We ran RPBE on r2SCAN geometries on Mn_Ti in Ti (P63/mmc) (remark: not checked against measurements) and found that its solution energy (against bulk Mn) is 0.24 eV.